Simulation summary

[rev-vdW-DF2] CH2F2 adsorbed on the Rh (111) facet: adsorbate F–C bond length = 1.37 Å, adsorbate C–H bond length = 1.10 Å